Computed values

## a-HfO$_{2}$ with each replaced O exchanged for 2 Cl, 0.8 per nm², starting from the bare surface, recoil ejection of HfCl from the surface, outward-normal kick to the whole HfCl group incl. shared ligands, 5 Hf-O and 1 Cl-Hf bonds to the surface, Hf 1.50 Å below the highest atom, 1.19 nm² cell, 0 K, one trajectory, 20.46 eV recoil, departing fragment = kicked atoms plus ligands that stayed on them, minus any that broke away
r²SCAN molecular dynamics results
remark: a learned potential made the glass
largest surface-ward force on the departing fragment: 6.70 eV/Å
rise of the departing fragment at the peak restoring force: 2.94 Å